1. Hf4AlP (P4/mcc), (1 0 1) facet, 4.1 Å film: r2SCAN surface formation energy 1.96 J/m²
2. Ga5AlP5Sb (Pmm2): PET-OMat-S+D3(BJ) (machine-learned potential) bulk modulus B 75 GPa